Computed values

Compound & Space group & Case & Theory & Remark & Work function [eV] & experiment \\
\hline
cobalt (Co) & Fm-3m, cubic & (111) facet, 15.9 Å film & RPBE & doubtful & 5.05 & Co (fcc, Fm-3m): work function = 5 eV \\
NbWO4 & P-421m & (100) surface, 9.9 Å film & GGA-PBEsol & - & 5.10 & - \\
hafnium monosilicide (HfSi) & P6$_3$/mmc, hexagonal & (10-10) facet, 12.9 Å film & GGA-PBE & - & 4.48 & - \\
VCrO$_2$Cl$_2$ & Pmm2, orthorhombic & two-dimensional (2D) nanosheet, 1 layer & rev-vdW-DF2 & doubtful & 5.56 & - \\
AgAl & R-3m, rhombohedral & (11-20) facet, 7.3 Å film & GGA-PBEsol & - & 4.45 & - \\
CuAl2-type Ta$_2$Ni & I4/mcm, tetragonal & (101) facet, 5.6 Å film & DFT-LDA & - & 4.45 & - \\
IrAl3 & P63/mmc & (11-20) surface, 6.4 Å film & DFT-LDA & - & 4.53 & - \\
Co$_2$Ni$_2$Cu & R-3m, rhombohedral & (10-11) facet, 4.2 Å film & GGA-PBEsol & - & 4.79 & - \\